r2SCAN ΔSCF on r2SCAN+rVV10 geometries predicts that a C atom (bonded to 3 H and N; one of 6 alike) of intact adsorbed ZrCp(NMe2)3 on hydroxylated m-HfO2(-111) slab with 2.3 singly coordinated and 2.3 bridge-bonded OH groups per nm² of surface (coverage = 0.76/nm2) (remark: its lab check passed, but had no case like this) has a core-level C 1s binding energy (from the vacuum level of the adsorbate-free surface, calibrated to one measured line) of 290.87 eV.
r²SCAN predicts that an In atom (bonded to 6 O; 3.59 Å from the defect) at an O vacancy (charge +2; the missing O was bonded to 1 In, 1 Ga and 2 Zn; nearest metals Zn at 2.2 Å, Zn at 2.4 Å, In at 2.4 Å, Ga at 3.0 Å and In at 3.6 Å) in amorphous InGaZnO4 (remark: such values missed their lab check, which had only other elements; a learned potential made the glass; includes a lasting rearrangement of the glass) has a quadrupole coupling C_Q of ¹¹⁵In of -237 MHz and a field-gradient asymmetry η of 0.47.
PBE0-D3(BJ) on r2SCAN+rVV10 geometries gives one Ne atom in amorphous SiO2 of low density (at one cell's bottleneck, centred 2.95 Å from the nearest atom of the undisturbed glass, closest contact Ne to O 2.96 Å) (remark: not checked against measurements; the glass is a bond-switching model; the top is approximate, as no saddle converged) a barrier to permeation (highest point of the easiest path through the glass, relative to the free gas) of -0.05 eV and a barrier to diffusion (highest point of the easiest path through the glass, relative to the lowest site) of 0.02 eV.
a mean-field microkinetic model on optB88-vdW//rev-vdW-DF2 (worse than guessing on published processes) gives the RuOF4/HCHO thermal ALD process for Ru on Ru(0001) (doses: 10 Pa for 2 s then 100 Pa for 10 s, with 5 s purges) (remark: this model missed its lab check; depends on steps whose barriers are unknown; no growth of Ru, with solid RuO2 favoured; that may be false, as this functional puts deposition too far uphill) a net Ru growth per cycle (100 °C) of 0.00 atoms/nm².
rev-vdW-DF2 predicts that AlH2(N(CH3)3)/Mo(110) (remark: some starts fell apart, so it may be short-lived) has a net Bader charge on the adsorbate of 0.18 e, a work function change on adsorption (one adsorbate per 1.12 nm²) of -1.92 eV and a highest harmonic wavenumber of the adsorbate of 3043 cm-1.
one-shot HSE06 on r2SCAN+rVV10 orbitals and geometries predicts that a freestanding (11-20)-oriented α-Ga2O3 (corundum structure, R-3c) film 3 cation layers thick (indices based on a 5.0 × 5.0 × 13.4 Å unit cell, bare surfaces) (remark: not checked against measurements; it may have no barrier to the lower form; only metastable; the k-mesh can miss a band edge) has an ionisation energy (mean of both faces) of 8.26 eV, an electron affinity (mean of both faces) of 5.01 eV and a theoretical band gap (counting any surface states) of 3.25 eV.
r2SCAN+rVV10 predicts that an Al atom (bonded to 3 C, and to O of the surface) of intact adsorbed AlEt3 on O-covered Ir(111) (0.25 ML, fcc sites, 2×2) (coverage = 0.98/nm2) (remark: at best metastable, as a reacted form is lower) has a bond length Al-C of 2.00 Å, a bond length Al-O (to the surface) of 1.86 Å and a height above the adsorbate-free surface's top heavy atom of 1.9 Å.
rev-vdW-DF2 predicts that the band of the bend of OH bonded to two Al (one mode per cell) at the reacting site before the step O-MoF5* + H2O → O-MoF4(OH)* + HF (earlier: MoF6 binds at O-H and loses F as HF) on hydroxylated α-Al2O3(0001) (15.3 bridging OH/nm²) (cell area 1.4 nm²) (remark: not checked against measurements; less sure, as it couples to atoms that were held) has an infrared intensity (per cell, field normal to the surface) of 0.0 km/mol.
r2SCAN molecular dynamics predicts that the recoil ejection of SiF from the surface of H-passivated Si(111) (one H per top-layer Si) after substitution of F for H at 7.8 nm⁻² (1.15 nm² cell, 0 K, one simulation of a 7.607 eV kick along the outward normal to the whole SiF unit, which is anchored by 3 Si-Si bonds and whose Si sits 1.61 Å below the top atom) has a force pulling the SiF back (at 9.45 fs) of 3.39 eV/Å, a force pulling the SiF back (at 20.08 fs) of 4.55 eV/Å, a force pulling the SiF back (at 33.8 fs) of 2.23 eV/Å, a force pulling the SiF back (at 50.38 fs) of 0.81 eV/Å, a force pulling the SiF back (at 68.99 fs) of 0.93 eV/Å and a force pulling the SiF back (at 91.88 fs) of 0.46 eV/Å.
r2SCAN with HSE06 band edges + a hydrogenic model with r2SCAN's band mass predicts that a Mg interstitial defect in cassiterite (SnO2) (remark: a lower state may be missing; the host's gap may be too narrow) has a transition level above valence band (+2/+1) of 2.75 eV, a transition level below conduction band (+2/+1) of 0.10 eV, a transition level above valence band (+1/0) of 2.83 eV and a transition level below conduction band (+1/0) of 0.02 eV.
optB88-vdW//rev-vdW-DF2 predicts that cyclo-[CH(SiCl3)CHCHCHCH] on Si-terminated NbSi2(10-12) (remark: the same calculation in rev-vdW-DF2 missed its lab check) has an adsorption energy (negative if bound) of -1.38 eV and a formation energy (against HCl(g), SiH4(g), CH4(g) and H2(g)) of 1.94 eV.
LC-ωPBE-D3(BJ)/SMD//B3LYP-D4 with no outer waters predicts that C3H3NS binding to [Cu(H2O)6]²⁺ in water (giving [Cu(C3H3NS)(H2O)5]²⁺ + H2O) (ligand, in any protonation state: thiazole) (remark: the same calculation in ωB97M-V/SMD missed its lab check; the method's mean absolute error on like measurements is 8.8 log units) has a log10 of the binding constant at 25 °C of 4.5.